DFT results

Calculations on the band of the C-H stretch of CH3 bonded to N (the lower in wavenumber of 2 such; one mode per cell) at the reacting site after the step SiMe3(NMe2) → SiMe3* + NMe2* on bare β-Si3N4(0001) (1.5 nm² cell) with r2SCAN+rVV10 (remark: the product may have lower forms) yield a ⟨d⟩ of the stretching bonds of 1.100 Å and a Cartesian interatomic force constant along the bond of 27.2 eV/Å².
Calculations on the band of the O-H stretch of hydrogen-bonded OH bonded to Si (the lower in wavenumber of 2 such; 2 modes per cell) at the reacting site after the step Ge-O-H* + HfCl4 → Ge-O-HfCl3* + HCl (earlier: GeCl4 binds at O-H and loses Cl as HCl, then H2O replaces the grafted group's Cl with OH, releasing HCl (three times)) on α-cristobalite SiO2(101) with 4.9 single silanols per nm² (1.6 nm² cell) with r2SCAN+rVV10 (remark: the product may have lower forms) yield a ⟨d⟩ of the stretching bonds of 0.977 Å, a Cartesian interatomic force constant along the bond of 41.9 eV/Å² and a r(H···Cl/O) hydrogen bond of 1.99 Å.
With rev-vdW-DF2, we obtain for the band of the antisymmetric Ru-N stretch of NH2 bonded to two Ru (2 modes per cell) at the reacting site after the step N2H4 → NH2* + NH2* (N2H4 dissociates at its N-N bond) on bare Ru(0001) surface (1.0 nm² cell) (remark: the product may have lower forms) a ⟨d⟩ of the stretching bonds of 2.116 Å.
With rev-vdW-DF2, we obtain for the band of the C-H stretch of CH3 bonded to N (the higher in wavenumber of 2 such; one mode per cell) at the reacting site after the step SiMe2(NMe2)2 → SiMe2(NMe2)* + NMe2* on bare m-HfO₂(1̄11) (1.3 nm² cell) (remark: the product may have lower forms) a ⟨d⟩ of the stretching bonds of 1.096 Å.
With r2SCAN+rVV10, we obtain for the band of the Sn-O stretch of OH bonded to Sn (one mode per cell) at the reacting site after the step O-SnMe3* + H2O → O-SnMe2(OH)* + CH4 (earlier: SnMe4 binds at O-H and loses Me as CH4) on OH-terminated amorphous InGaZnO₄ (6.9 OH nm⁻²) (1.2 nm² cell) (remark: one small patch, and a learned potential made the glass; the product may have lower forms) a ⟨d⟩ of the stretching bonds of 1.988 Å and a Cartesian interatomic force constant along the bond of 16.1 eV/Å².
Calculations on the band of the O-H stretch of OH bonded to Si (one mode per cell) at the reacting site before the step O-H* + O-MoO2Cl* → (O)2MoO2* + HCl (earlier: MoO2Cl2 binds at O-H and loses Cl as HCl) on Si(100)-(2×1), with one OH and one H on each dimer, and every OH on the same side of the row (1.2 nm² cell) with r2SCAN+rVV10 yield a ⟨d⟩ of the stretching bonds of 0.963 Å and a Cartesian interatomic force constant along the bond of 49.3 eV/Å².